Simulation summary

crystal; space group; functional; remark; ΔHf [eV/atom]
tungsten selenide WSe3; P4/nmm, no. 129; r²SCAN; doubtful: it includes the strain energy of another functional's geometry; 0.14
gold tin antimonide Au6SnSb; Pmm2, no. 25; PET-MAD-S 1.6 (machine-learned potential); -; 0.05